Calculated properties

Compound & Symmetry & System & Theory & Remark & Result \\
\hline
diamond cubic Si & Fd-3m & interstitial Re, net spin 0 μB at charge +1 and 1 μB at charge 0 & DD-r2SCAN & - & mass-weighted lattice relaxation ΔQ between the +1 and 0 charge states 0.45 amu^½ Å; maximum displacement of any atom between the q = +1 and q = 0 geometries 0.02 Å \\
β-Si3N4 & P63/m & Re on Si's site, net spin 1 μB at charge -2 and 0 μB at charge -3 & DD-r2SCAN & one charge is never the lowest (negative U) & mass-weighted lattice relaxation ΔQ between the -2 and -3 charge states 2.11 amu^½ Å; maximum displacement of any atom between the q = -2 and q = -3 geometries 0.14 Å \\
monoclinic hafnia & No. 14 & As replacing O (As$_{O}$), on O bonded to 4 Hf at 2.20 Å on average, magnetization 0 μB per cell at charge +5 and 1 μB per cell at charge +4, not the lowest-energy form at charge +5 & HISS & it has rearranged away from the named sites; one charge is never the lowest (negative U); an unsure charge correction & mass-weighted lattice relaxation ΔQ between the +5 and +4 charge states 7.64 amu^½ Å; maximum displacement of any atom between the q = +5 and q = +4 geometries 0.59 Å \\
wurtzite gallium(III) nitride & No. 186 & W replacing Ga (W$_{Ga}$), total magnetic moment 1 μB for q = +2 and 2 μB for q = +1 & DFT-r2SCAN & - & mass-weighted lattice relaxation ΔQ between the +2 and +1 charge states 1.22 amu^½ Å; maximum displacement of any atom between the q = +2 and q = +1 geometries 0.08 Å \\
low quartz (silicon dioxide) & - & Zr replacing Si (Zr$_{Si}$), total magnetic moment 0 μB for q = 0 and 1 μB for q = -1 & DFT-HSE06 & the same atoms are lower as another defect & mass-weighted lattice relaxation ΔQ between the 0 and -1 charge states 4.61 amu^½ Å; maximum displacement of any atom between the q = 0 and q = -1 geometries 0.52 Å \\
2H-aluminum nitride & - & vacancy–Y complex (V$_{Al}$–Y$_{Al}$), total magnetization (μB): 1 for q = -2, 0 for q = -3, metastable minimum for q = -2 & DD-r2SCAN & - & mass-weighted lattice relaxation ΔQ between the -2 and -3 charge states 2.19 amu^½ Å; maximum displacement of any atom between the q = -2 and q = -3 geometries 0.30 Å \\
interstitial H near the interface of HfO2 on In-terminated InP(001) & - & 0.1 Å into the amorphous HfO2 from interface 2, the lower cation-terminated (001) face of InP against HfO2, bonded to 1 O at charge +1, bonded to 1 O at charge -1 & DFT-HSE06 & one site in one model; one charge is only metastable; includes a wider rearrangement of the stack; the H stays a proton, with its electrons on the stack's own atoms; this method missed its lab check; includes rebonding & 1D configuration coordinate offset ΔQ, charge states +1/-1 25.9 amu^½ Å \\
monoclinic InGaZnO$_4$ (IGZO) & No. 10 & Se replacing O (Se$_{O}$), cation-ordered model, O sublattice site surrounded by 2 Ga + 2 Zn at 2.03 Å on average, spin moment 1 μB at charge +3 and 0 μB at charge +2, higher-energy local minimum at charge +3 & DFT-HSE06 & one charge is never the lowest (negative U); one charge would lose its carrier to a band & mass-weighted lattice relaxation ΔQ between the +3 and +2 charge states 4.69 amu^½ Å; maximum displacement of any atom between the q = +3 and q = +2 geometries 0.26 Å \\
wurtzite ZnO & P63mc & vacancy of O next to interstitial H, net spin 1 μB at charge +2 and 0 μB at charge +1, in a metastable form at charge +1 & DFT-HSE06 & one charge is never the lowest (negative U); the pair isn't bound at some charges & mass-weighted lattice relaxation ΔQ between the +2 and +1 charge states 5.83 amu^½ Å; maximum displacement of any atom between the q = +2 and q = +1 geometries 0.37 Å \\
cubic indium(III) oxide & - & S replacing O (S$_{O}$), total magnetic moment 1 μB for q = +1 and 0 μB for q = 0 & DFT-r2SCAN & one charge is never the lowest (negative U) & mass-weighted lattice relaxation ΔQ between the +1 and 0 charge states 2.90 amu^½ Å; maximum displacement of any atom between the q = +1 and q = 0 geometries 0.25 Å \\
monoclinic ZrO2 & P21/c & Re on Zr's site, net spin 3 μB at charge 0 and 2 μB at charge -1 & DFT-r2SCAN & - & mass-weighted lattice relaxation ΔQ between the 0 and -1 charge states 1.29 amu^½ Å; maximum displacement of any atom between the q = 0 and q = -1 geometries 0.14 Å \\
O-vacancy defect near the interface of an amorphous SiO$_2$ film on amorphous InGaZnO$_4$ (model #2) & - & at a depth of 0.4 Å in amorphous SiO$_2$ from interface 1, with 2 In and 1 Si nearest neighbors & DFT-HSE06 & one site in one model; includes a wider rearrangement of the stack; this method missed its lab check; includes rebonding & 1D configuration coordinate offset ΔQ, charge states +2/0 15.4 amu^½ Å \\